Within v2-sregTM, AsTe [Fm-3m] (+3.6% shear strain between [001] and [110]) is found to have a density of electronic states g(E) within roughly 0.2 eV on either side of the Fermi level of 0.513 states/eV per atom and a mean Fermi speed of 15.16 10⁵ m/s.

AlSb [No. 166] (at 4 GPa) was studied in LDA, where its density of electronic states g(E) within roughly 0.2 eV on either side of the Fermi level equals 0.489 states/eV per atom and its mean Fermi speed equals 14.12 10⁵ m/s.

Within PBEsol, Li2CdMg [No. 216] is found to have a density of electronic states g(E) within roughly 0.2 eV on either side of the Fermi level of 0.371 states/eV per atom, a mean Fermi speed of 9.385 10⁵ m/s, an arithmetic mean of the Voigt and Reuss shear moduli of 16.67 GPa, a Hill Young's modulus EH of 42.70 GPa, a C11 of 40.59 GPa and a C12 of 28.33 GPa.

Mo2Si [I4/mcm] was studied in v2-sregTM, where its density of electronic states g(E) within roughly 0.2 eV on either side of the Fermi level equals 0.743 states/eV per atom.

Mo7Ni [No. 229] was studied in PBEsol, where its density of electronic states g(E) within roughly 0.2 eV on either side of the Fermi level equals 0.888 states/eV per atom, its arithmetic mean of the Voigt and Reuss shear moduli equals 108.9 GPa, its Hill Young's modulus EH equals 287.8 GPa, its C11 equals 392.1 GPa, its C12 equals 208.4 GPa and its C44 equals 122.0 GPa.

KIn2TiCl6 [No. 146] (-3% uniaxial strain along [1-100]) was studied in GAM, where its density of electronic states g(E) within roughly 0.2 eV on either side of the Fermi level equals 0.691 states/eV per atom, its spin polarisation near the Fermi level equals 100 % and its largest on-site spin moment equals 0.962 μ_B.

PbZnS2 [No. 123] was studied in HSE06, where its density of electronic states g(E) within roughly 0.2 eV on either side of the Fermi level equals 0.130 states/eV per atom.

Within OFR2, FeRh2Al3 [P4/mmm] (+1.8% shear strain between [100] and [001]) is found to have a density of electronic states g(E) within roughly 0.2 eV on either side of the Fermi level of 0.442 states/eV per atom, an E_strain of 1.698 meV/atom and a shear component of the stress tensor of 2.390 GPa.

mitrofanovite Pt3Te4 [R-3m] was studied in vdW-DF-cx, where its density of electronic states g(E) within roughly 0.2 eV on either side of the Fermi level equals 0.382 states/eV per atom.

Within PBEsol+SOC, Fe4Co4PtNi [No. 38] (at 15 GPa) is found to have a density of electronic states g(E) within roughly 0.2 eV on either side of the Fermi level of 1.282 states/eV per atom, a largest on-site spin moment of 2.427 μ_B and a max. abs. orbital moment on a single atom of 0.070 μ_B.

OsRhPtNi [No. 47] (+2.4% biaxial strain in the (010) plane) was studied in r2SCAN, where its density of electronic states g(E) within roughly 0.2 eV on either side of the Fermi level equals 1.479 states/eV per atom, its mean Fermi speed equals 2.996 10⁵ m/s, its E_strain equals 20.53 meV/atom and its half-trace of the in-plane stress tensor (compression negative) equals 9.605 GPa.

Within MS2, Ag3In [No. 139] is found to have a density of electronic states g(E) within roughly 0.2 eV on either side of the Fermi level of 0.290 states/eV per atom and a mean Fermi speed of 12.87 10⁵ m/s.

TiNi2Si3 [No. 160] (at 3 GPa) was studied in PBEsol, where its density of electronic states g(E) within roughly 0.2 eV on either side of the Fermi level equals 0.289 states/eV per atom.

Within LDA, Ta5Mo [No. 65] (at 16 GPa) is found to have a density of electronic states g(E) within roughly 0.2 eV on either side of the Fermi level of 1.069 states/eV per atom.

WPd2Se6 [C2/m] was studied in optB88-vdW, where its density of electronic states g(E) within roughly 0.2 eV on either side of the Fermi level equals 0.665 states/eV per atom.

Within r2SCAN, Rb2AgNiF6 [No. 225] is found to have a density of electronic states g(E) within roughly 0.2 eV on either side of the Fermi level of 0.140 states/eV per atom, a spin polarisation near the Fermi level of 100 % and a largest on-site spin moment of 1.376 μ_B.